First-principles data

zinc-blende gallium phosphide, H_i-V_P pair, charge +1, spin 1/2, about Cs symmetry, nucleus: P with 4 Ga at 2.34 to 2.36 Å, 2.34 Å from the atom with the most spin | PBEsol on HSE06 geometries (remark: this charge is never the stable one; the isotropic part lacks core polarization; in a test radical the isotropic part was over 25% off the all-electron value) | A_iso(³¹P): 78.6 MHz | ³¹P dipolar HFC A_dip (A∥ = A_iso + 2A_dip): 18.3 MHz